DFT results

When the (101̄0) facet of Ba₂CrNbO₆ (P6₃/mmc) (outermost layer a half-occupied layer of O, subsurface Ba₃Nb₂O₂, from the bulk band edges) is calculated with r2SCAN+U, the conduction band minimum below the vacuum level is 3.06 eV.
When a neutral C vacancy in Cr2AlC MAX phase (P63/mmc) (C-rich) is calculated with r2SCAN, the formation energy before geometry optimization is 1.12 eV and the change in total magnetization is 3.4 μ_B.